crystal & system & theory & remark & result \\
\hline
tetragonal polymorph of HfO$_{2}$ (P42/nmc) & no applied stress or strain & RPA@r2SCAN on r2SCAN+rVV10 geometries & the same calculation in r2SCAN+rVV10 missed its lab check & relative energy (polar Pca2_1 phase = 0) 74.4 meV per formula unit \\
amorphous InGaZnO4 (cooled at 270 K/ps) & Zn atom (bonded to 3 O; to 4 O without the defect; 1.69 Å from the defect) at an O vacancy (charge 0; the missing O was bonded to 2 In and 1 Zn; nearest metals Zn at 1.7 Å, In at 1.9 Å, In at 2.4 Å, Zn at 2.9 Å and Zn at 3.1 Å) & r2SCAN & such values missed their lab check; a learned potential made the glass & ⁶⁷Zn NQCC (C_Q) -12.3 MHz; quadrupole asymmetry parameter η 0.60 \\